Task: estimate the DFT (r2SCAN) result for PtPdNi2SiGe3 (space group Pm) (-0.8% uniaxial strain along [001]).
Answer: DOS within ~0.2 eV of EF 0.306 states/eV per atom, total energy per atom referenced to zero strain 0.408 meV per atom and uniaxial stress (tension positive) -1.200 GPa

Q: What does rVV10 give for C4N5S3 (space group P-1) (under uniaxial strain of -2% in the [010] direction)?
A: The DOS within ~0.4 eV of EF is 0.187 states/eV per atom, the total energy per atom referenced to zero strain is 0.414 meV per atom and the uniaxial stress (tension positive) is -0.430 GPa.